First-principles data

crystal  symmetry  theory  result  expt.
NbSi2CGe2  P3m1  revTPSS  density of states within about 0.2 eV of the Fermi level 0.404 states/eV per atom  -
NiAs-type CrTe  P6_3/mmc, #194  WC  density of states within about 0.2 eV of the Fermi level 0.496 states/eV per atom; mean Fermi velocity 3.806 10⁵ m/s; spin polarisation near the Fermi level 57.77 %; largest spin moment on one atom 3.736 μB  ordered moment = 2.45 μB (NiAs type, for Cr)